Calculated properties

Within DFT (r2SCAN), ScNi3 in P41212 is found to have a shear modulus of 71 GPa and a Young modulus of 186 GPa.